Simulation summary

Zr3Ru in Immm by r²SCAN+SOC -> atomic volume 20 A^3/atom